DFT results

At the r2SCAN+rVV10 level, Pr8O7Br8 [P-4m2] shows a K_0 of 59 GPa.
According to r²SCAN, CoNi2OsRh2IrPt3 [P4mm] has a ρ_calc of 16.63 g/cc, an energy relative to competing phases of 31 meV atom⁻¹, an atomisation energy per atom of 5.78 eV/atom and a DOS at E_F of 0.91 per eV per atom.
At the r2SCAN+rVV10 level, the (10-11) surface of (SF6)(F2) [R-3] (remark: perhaps lowered by a distortion) shows a surface formation energy of 0.07 J/m^2.
At the r2SCANh level, ZnBe₃Se₄ [P4̄3m] shows a net spin moment of 0.00 μB/atom.
At the r2SCANh level, Y₁₁AgTa₄O₂₈ [P2] shows a calculated E_g (with SOC) of 1.44 eV, a ρ_calc of 6.44 g/cc and an energy relative to competing phases of 42 meV atom⁻¹.
At the HSE06+D3 level, Au₄Sb₄P₈IF₄₇ [P1] shows a calculated electronic band gap of 4.82 eV.
At the r²SCAN level, the (100) face of Mn₂CrMo₂O₁₂ [Pbcn] shows a surface formation energy of 0.25 J/m^2.
At the r²SCAN level, the (110) face of chalcopyrite BeGeN₂ shows an ionization potential of 6.19 eV.
At the RPA, on RPBE's structures level, the (001) surface of Zr2TaCN2 [I4/mmm] (sites: 1) shows a ΔE_H* (RPA) of 0.09 eV.
According to r2SCAN+U, Ni₅O₈ [P3₁21] has a modulus of rigidity of 73 GPa and a modulus of elasticity of 190 GPa.
At the r²SCAN level, Lu3InCr6O24 [C2] shows a net spin moment of 0.00 μB/atom.
According to r²SCAN, the (112) face of CoAl₆ [Cmcm] (spin polarization neglected) has a work function φ of 4.14 eV.
According to r²SCAN, HoSnGe [Cmcm] has a K_0 of 73 GPa.
At the HSE level, BiMg4Al5Te10 [P1] shows a calculated direct band gap of 2.55 eV and a calculated E_g (with SOC) of 2.25 eV.
According to r²SCAN, SnO [Pca21] has a modulus of rigidity of 14 GPa and a modulus of elasticity of 32 GPa.
At the r2SCAN+rVV10 level, CsRbSn₂I₆ [Pmc2₁] shows an atomic volume of 44.3 Å³ per atom.